Computed values

At the HSE06@PBE level, a two-dimensional crystal of CdGeCl6 [R3] (2-layer) shows a calculated E_gap of 3.8 eV.
At the r²SCAN level, the (001) surface plane of ZrTi2N3 (zirconium titanium nitride) [Immm] (film thickness 9.3 Å) shows a calculated E_gap of 0.0 eV.
According to GGA-PBEsol, MnNi2Ge2 [Cmcm] has a calculated E_gap of 0.0 eV.
At the GGA-PBE level, a (111) film of Ag (about 7 Å thick) shows a calculated E_gap of 0.0 eV.